CaInMoF6 in P-31c was studied in r2SCAN+U, where its electric field gradient (EFG) Vzz at calcium nuclei equals 2.82 ×10²¹ V/m², its Ca-site field-gradient asymmetry parameter equals 0.00, its unsigned quadrupole coupling constant (QCC) of Ca equals 2.78 MHz, its highest zero-field quadrupole resonance frequency of the Ca nuclei equals 0.596 MHz, its electric field gradient (EFG) Vzz at indium nuclei equals -0.82 ×10²¹ V/m² and its In-site field-gradient asymmetry parameter equals 0.00.